SrCu3Sn2 in C2/m, no. 12 by r2SCAN meta-GGA -> DOS at the Fermi level (SOC included) 0.36 per eV per atom
WMoNi4 in Pmmm by r2SCAN meta-GGA -> real part of the dielectric function at 633 nm 5.4, imaginary permittivity ε″ at 633 nm 31
Sc3Co in Immm, no. 71 by r2SCAN meta-GGA -> real part of the dielectric function at 633 nm 2.1, imaginary permittivity ε″ at 633 nm 18
CsTiON in Pca21 by r2SCAN meta-GGA -> cell volume per atom 19.2 Å3/atom
TbNiSi2 in Cmcm by r2SCAN meta-GGA -> formation energy from the elements -0.89 eV/atom
zinc sulphide in P3m1, no. 156 by r2SCAN meta-GGA -> splitting of the top two valence bands 0.00 eV
Ba10TiRu4O20 in Fmm2 by r2SCAN meta-GGA -> mean Bader basin volume V_Bader of Ba 22.7 Å3, mean Bader basin volume V_Bader of Ti 6.9 Å3, mean Bader basin volume V_Bader of Ru 10.6 Å3, mean Bader basin volume V_Bader of O 13.0 Å3
BaPd6Si4 in P-6m2, no. 187 by r2SCAN meta-GGA -> ρλ figure of merit along the worst transport axis 30.0 ×10⁻¹⁶ Ω m²
Ba2Rh4InSn in P-3m1 by r2SCAN meta-GGA -> 5p orbital population per In atom (occupied states) 2.2, band center ε_5p − EF of occupied In states -2.66 eV, 5s orbital population per Sn atom (occupied states) 1.5, band center ε_5s − EF of occupied Sn states -7.81 eV, 5p orbital population per Sn atom (occupied states) 2.9, band center ε_5p − EF of occupied Sn states -2.79 eV
TaNbMo2 in P4/mmm by r2SCAN meta-GGA -> C11 331 GPa, C12 217 GPa, C13 154 GPa, C33 396 GPa, C44 59.6 GPa, C66 120 GPa
Y5SbP4 in R-3m by r2SCAN meta-GGA -> C11 152 GPa, C12 41.6 GPa, C13 56.9 GPa, C33 147 GPa, C44 70.7 GPa, C14 17.8 GPa
C8H20Cl2CoN4O4 in P-1, no. 2 by r2SCAN+rVV10 -> net magnetization 0.094 T
W2Mo in C2/m by r2SCAN meta-GGA -> interband part of Im ε(ω) at a photon energy of 0.5 eV 21, interband part of Im ε(ω) at a photon energy of 0.75 eV 26, interband part of Im ε(ω) at a photon energy of 1 eV 21, interband part of Im ε(ω) at a photon energy of 1.25 eV 18, interband part of Im ε(ω) at a photon energy of 1.5 eV 19, interband part of Im ε(ω) at a photon energy of 2 eV 28
Y3Rh4Ge4 in Immm, no. 71 by r2SCAN meta-GGA -> ρλ figure of merit along the worst transport axis 37.0 ×10⁻¹⁶ Ω m²
BaAg in Pm-3m by r2SCAN meta-GGA -> real part of the dielectric function at 633 nm 3.8, imaginary permittivity ε″ at 633 nm 4.5
Sc2Pd2Au in P4/mbm, no. 127 by r2SCAN meta-GGA -> DOS at the Fermi level (SOC included) 0.65 per eV per atom